DFT results

Crystal, Space group, Theory, Result
tetragonal Ba-Sr-Ca compound Ba2SrCa, P4mm, PET-MAD-S 1.6 (machine-learned potential), energy of formation 0.02 eV per atom
tetragonal PdNi4AlP (palladium nickel aluminum phosphide), P4/mmm, hybrid DFT (HSE06), theoretical band gap 0.00 eV
orthorhombic Ir-Al compound IrAl5, Pmmm, HISS, theoretical band gap 0.00 eV
monoclinic KLa2NbO6 (potassium lanthanum niobium oxide), C2/m, MACE-MPA-0 (machine-learned potential), energy of formation -3.17 eV per atom